BiIn₃S₆ (No. 11) by r2SCAN+rVV10 → net moment 0.00 μB per atom
CaMg₂Ga₂Sn₂ (No. 71) by r²SCAN → volume 23.8 Å³ per atom